{"compound": "Mg13In3", "space_group": "P-6m2", "method": "DFT-r2SCAN", "formation energy [eV/atom]": -0.08}
{"compound": "orthorhombic intermetallic Mg₂MnPd₅", "space_group": "Pbam", "system": "(041) face", "method": "DFT-r2SCAN", "work function [eV]": 4.34}
{"compound": "orthorhombic cesium erbium cadmium telluride (CsErCdTe₃)", "space_group": "Cmcm", "system": "(010) face", "method": "r2SCAN+rVV10", "remark": "4f levels left out", "semilocal electron affinity [eV]": 1.05, "semilocal ionisation energy [eV]": 2.76}
{"compound": "orthorhombic rubidium platinum germanide (RbPt₅Ge₂)", "space_group": "Immm", "method": "DFT-r2SCAN", "remark": "with spin-orbit coupling", "energy above competing phases [meV/atom]": 51}
{"compound": "pre-perovskite PbTiO3", "space_group": "I4/m", "system": "Al on Ti's site", "method": "the study of a defect (r2SCAN, against HSE06's band edges, with one trapped carrier's self-interaction removed)", "dopant's formation energy in mid-gap [eV]": 0.25}
{"compound": "tetragonal intermetallic HfCoPt₂", "space_group": "P4/mmm", "system": "neutral cobalt vacancy", "method": "DFT-r2SCAN", "change of the net moment by a vacancy [μB]": 1.8}
{"compound": "monoclinic mercury cadmium iron oxide (Hg₁₁Cd₁₂FeO₂₄)", "space_group": "C2/m", "method": "DFT-r2SCAN", "shear modulus [GPa]": 17, "Young's modulus [GPa]": 45}
{"compound": "Pd7Se4", "space_group": "P21212", "system": "face: (0 0 1), rich: Se", "method": "DFT-r2SCAN", "surface energy of the lowest termination of (001) at the Se-rich limit [J/m²]": 0.75, "work function of the lowest termination of (001) at the Se-rich limit [eV]": 5.22}
{"compound": "Cu2CdGeTe2Se2", "space_group": "Fmm2", "method": "DFT-r2SCAN", "volume [Å³/atom]": 25.8}
{"compound": "Ag8Ga7RhO16", "space_group": "R-3m", "system": "(01-15) surface", "method": "DFT-r2SCAN", "remark": "may be polar", "surface energy [J/m2]": 1.22}
{"compound": "Li3ScO3", "space_group": "R-3", "method": "DFT-HSE06", "calculated band gap [eV]": 6.48}
{"compound": "monoclinic Al₄Mn₁₃Bi₂Si₂O₂₈", "space_group": "C2/m", "method": "r2SCAN+U", "calculated least direct gap [eV]": 0.73}
{"compound": "rhombohedral ordered MgSe₀.₇₅S₀.₂₅", "space_group": "R3m", "method": "G0W0 from r2SCAN (with r2SCAN's spin-orbit coupling added)", "calculated least direct gap by G0W0 with spin-orbit coupling [eV]": 4.57, "calculated excess of the least direct gap over the band gap by G0W0 with spin-orbit coupling [eV]": 0.00}
{"compound": "monoclinic Nb₄In₃Bi₈SbO₂₈", "space_group": "P2/m", "method": "DFT-HSE06", "calculated band gap with spin-orbit coupling [eV]": 1.25, "density [g/cm³]": 7.95}
{"compound": "tetragonal intermetallic In₄PbBi₄", "space_group": "I4/m", "system": "(110) face", "method": "DFT-r2SCAN", "adsorption energy of whole CO2 in r2SCAN [eV]": -0.09}
{"compound": "BaZnO2", "space_group": "P3121", "method": "a fit to the RPA's screening (on r2SCAN's bands)", "inverse range of the screening [Å⁻¹]": 1.34}